Computed values

Within r2SCAN, molybdenum diarsenide (MoAs₂) in C2/m, No. 12 is found to have a V_zz at the Mo nucleus of 5.57 ×10²¹ V/m², an asymmetry parameter η of the Mo EFG tensor of 0.81, an abs(C_Q) for Mo of 2.96 MHz and a highest zero-field quadrupole resonance frequency of the Mo nuclei of 0.808 MHz.